First-principles data

We ran LAK on r2SCAN geometries on an In atom (neighbours O at 2.05, 2.10, 2.12, 2.15 and 2.25 Å; nearest metal Ga at 3.02 Å; 2.12 Å from the defect) at an O vacancy (charge +2; the missing O was bonded to 1 In, 1 Ga and 2 Zn; nearest metals Ga at 1.9 Å, In at 2.1 Å, Zn at 2.5 Å, Zn at 2.5 Å and In at 3.7 Å) in a-InGaZnO4 model prepared by cooling at 3 K/ps (remark: such values missed their lab check, which had only other elements; a learned potential made the glass) and found that its ¹¹⁵In C_Q is -112 MHz and its η (EFG) is 0.41.